Simulation summary

crystal & space group & method & theoretical minimum direct band gap [eV] & theoretical band-gap energy (incl. SOC) [eV] & theoretical minimum vertical band gap in the presence of SOC [eV] \\
\hline
HfNa2Ge2O7 & P-1 & HSE06 & 5.59 & 5.59 & 5.59 \\